Simulation summary

According to DFT-LDA, tetragonal Ag2 Cu1 Sb1 Se4 (I-4) has an average volume per atom of 24.5 Å3/atom.